With DFT-r2SCAN, we obtain for Sb2GaP2As [Immm] (at 10 GPa) an average volume per atom of 19.0 A^3/atom.
Calculations on CsRbCd2SbAs [Imm2] with DFT-HSE06 yield an average volume per atom of 33.9 A^3/atom.